{"compound": "gas-phase dissociative ionization e⁻ + RhCp(C2H4)2 → RhCp(C2H4) + C2H4⁺ + 2 e⁻", "method": "r²SCAN-D4//ωB97X-D3(BJ)", "remark": "not checked against measurements", "thermochemical threshold E_th(0 K) [eV]": 12.00}
{"compound": "tetragonal (P42/nmc) HfO2 with Ba on 3.12% of the cation sites and compensating vacancies on 1.56% of the O sites", "system": "clamped to the polar phase's (001) plane at -2% biaxial strain, in its own lowest orientation, one quasi-random Hf31BaO63 cell", "method": "HSE06 on r²SCAN+rVV10 geometries", "remark": "not checked against measurements; the tetragonal cell is distorted, and is tetragonal only on average", "highest occupied electronic level measured from that of the polar Pca2_1 film, with energies lined up at the anions [eV]": 0.01, "ΔE_CBM vs polar Pca21 film (anion alignment) [eV]": 0.16}
{"compound": "clean Ge(001)-2×1, strained by −1.5% in its plane", "system": "reaction BH3(g) → BH2* + H* (dissociative adsorption) at the two atoms of one dimer (bare Ge and bare Ge), 2.48 nm² cell", "method": "r²SCAN+rVV10", "ZPE contribution to the surface reaction barrier E_a, referenced to the adsorbed reactant [eV]": -0.05, "zero-point energy correction to the transition-state energy relative to the separated reactants [eV]": 0.04, "zero-point energy correction to the adsorption energy before reaction [eV]": 0.09}
{"compound": "gas-phase reaction WCl5 + SiF(OH)(OSiH3)2 → W(OSiF(OSiH3)2)Cl4 + HCl", "system": "second reactant: a molecular model of a silanol beside a fluoride; surface modeled: silica", "method": "ωB97X-D3(BJ)", "length of the first reactant's tungsten–chlorine bond undergoing reaction [Å]": 2.30, "Mayer bond order of the reacting W-Cl bond in the first reactant": 1.10, "Hirshfeld charge q_W in reactant 1 [e]": 0.51, "R_H–O (reacting bond in reactant 2) [Å]": 0.96, "Mayer bond order of the reacting H-O bond in the second reactant": 0.93}
{"compound": "solid Ga(iPr-guan)3", "system": "molecular solid in P-1, primitive cell of 2 formula units, assumed to pack like the corresponding indium compound", "method": "rev-vdW-DF2", "mass per unit volume [g/cm³]": 1.187}
{"compound": "the gas-phase reaction SiMe3(OH) → SiMe2(OH) + Me", "method": "ωB97M(2)//PBE0-D3(BJ)", "bond dissociation enthalpy at 298 K [kJ mol⁻¹]": 396.6}
{"compound": "the gas-phase reaction [GaCl2(NMe2)]2 → 2 GaCl2(NMe2)", "method": "CCSD(T)//PBE0-D3(BJ)", "remark": "not checked against measurements", "298 K dissociation enthalpy [kJ mol⁻¹]": 247.0}
{"compound": "gallium nitride (GaN)", "system": "P_N-H_i complex, charge +1, Cs symmetry, local vibrational mode: the 6th highest of 6 found about its light atoms, mostly of atoms other than the defect's H, in a phonon gap", "method": "DFT (r2SCAN)", "remark": "its lab check passed, but had no case like this; the structure may be metastable in r2SCAN", "harmonic wavenumber ν̃ [cm⁻¹]": 399, "harmonic LVM frequency ω after D-for-H substitution at the defect [cm⁻¹]": 394}
{"compound": "4H-SiC(0001) surface with each topmost Si atom terminated by one OH group", "system": "gain peak (mostly the umbrella of CH3 bonded to Si) in the infrared difference spectrum (after less before, reacting groups only, field normal to the surface, 20 cm-1 line width) of the step O-H* + SiMe3(NMe2) → O-SiMe3* + HNMe2, cell covering 1.0 square nanometres", "method": "r²SCAN+rVV10", "remark": "not checked against measurements; an idealized termination; the product may have lower forms", "IR intensity gain per cell, expressed as a single line of equal peak height [km/mol]": 30}
{"compound": "Al-terminated CsCl-type NiAl(100) with 7.6 F atoms per nm², deposited at random and annealed", "system": "averaged over 2 configurations, surface cell area 131 Å²", "method": "DFT (r2SCAN)", "remark": "not checked against measurements", "fraction of reflected electrons with conserved in-plane wavevector": 0.44, "interband share of electron reflection": 0.06}
{"compound": "In-Ga-Zn oxide (amorphous, 1:3:6 metal atomic ratio)", "system": "O atom (of a hydroxyl; neighbours Zn at 1.98 Å (which has 4 O), In at 2.13 Å (5 O); H at 0.970 Å; 0.97 Å from the defect) at an O vacancy holding two H (charge +2; as one H on metal and a hydroxyl; the missing O was bonded to 1 Ga and 3 Zn; nearest metals Ga at 1.8 Å, Zn at 2.1 Å, Zn at 2.3 Å, Zn at 2.8 Å and Zn at 3.3 Å)", "method": "LAK ΔSCF on r²SCAN geometries", "remark": "a learned potential made the glass; the structure isn't a minimum in HSE06; without the cell's charged background, about 0.2 eV higher per unit of positive charge", "ΔE_B(O 1s) with respect to the pristine-film O average [eV]": 1.32}
{"compound": "gas-phase dissociative electron attachment e⁻ + TaCl2(OMe) → TaCl(OMe)⁻ + Cl", "method": "CCSD(T)//ωB97X-D3(BJ)", "remark": "not checked against measurements; a ground state's spin is unsure", "thermochemical threshold E_th(0 K) [eV]": 3.76}
{"compound": "adsorbed CH3CC on Co/Si-terminated CoSi(100)", "method": "RPBE//rev-vdW-DF2", "remark": "the same calculation in rev-vdW-DF2 missed its lab check", "E_form using CH4 gas and H2 gas as references [eV]": 4.25}
{"compound": "CNH2 adsorbed on Si-terminated PtSi(011) (axes b < a < c)", "method": "r²SCAN+rVV10//rev-vdW-DF2", "remark": "the same calculation in rev-vdW-DF2 missed its lab check; the surface itself rearranges", "formation energy (gas-phase references: CH4, NH3, H2) [eV]": 2.11}
{"compound": "H⁺-consuming reaction of aqueous [VO2Cl(OH)]⁻ with Cl⁻ yielding [VO2Cl2]⁻ + H2O", "method": "LC-ωPBE-D3(BJ)/SMD//B3LYP-D4 with no outer waters and a literature proton hydration energy", "remark": "not checked against measurements, and ωB97M-V/SMD's mean absolute error on binding constants is 8.1 log units", "common logarithm of the reaction equilibrium constant at 25 °C": 7.8}
{"compound": "gas-phase ion-pair formation e⁻ + BH2(NMe3) → BH2⁻ + NMe3⁺ + e⁻", "method": "r²SCAN-D4//ωB97X-D3(BJ)", "remark": "not checked against measurements; a ground state's spin is unsure", "thermochemical threshold E_th(0 K) [eV]": 8.72}